formula  symmetry  case  method  remark  result
CoSi  P213  free-standing 0.43 nm diameter [100] nanowire, 6 atoms per repeat, as Co3Si3  RPBE on rescaled r2SCAN geometries  partly reconstructed from the ideal cut; functionals differ widely on its moments  maximum atomic magnetic moment 1.03 Bohr magnetons; minimum atomic magnetic moment m_min (negative when opposite to the largest moment) -0.89 Bohr magnetons; summed site magnetic moments Σm_i per 6-atom cell 0.95 Bohr magnetons
RuAl  Pm-3m  free-standing 0.57 nm diameter [111] nanowire, 10 atoms per repeat, as Al5Ru5  PBEsol on rescaled r2SCAN geometries  -  maximum atomic magnetic moment 0.64 Bohr magnetons; minimum atomic magnetic moment m_min (negative when opposite to the largest moment) -0.01 Bohr magnetons; summed site magnetic moments Σm_i per 10-atom cell 1.47 Bohr magnetons
cobalt  P63/mmc  freestanding [2-1-10]-oriented nanowire, 1.27 nm in diameter,, 30 atoms per period  PBEsol  a lower magnetic state may have been missed  maximum atomic magnetic moment 1.79 Bohr magnetons; minimum atomic magnetic moment m_min (negative when opposite to the largest moment) 1.54 Bohr magnetons; summed site magnetic moments Σm_i per 30-atom cell 49.92 Bohr magnetons
Ru  P63/mmc  free-standing 1.17 nm thick (10-10) film, 10 atomic layers, both faces Ru-terminated and cut 0.78 Å above the next layer, with 8.7 O atoms/nm² adsorbed in an ordered layer on the top face  RPBE on rescaled r2SCAN geometries  functionals differ widely on its moments  maximum atomic magnetic moment 0.24 Bohr magnetons; minimum atomic magnetic moment m_min (negative when opposite to the largest moment) -0.01 Bohr magnetons; summed site magnetic moments Σm_i per 11-atom cell 0.29 Bohr magnetons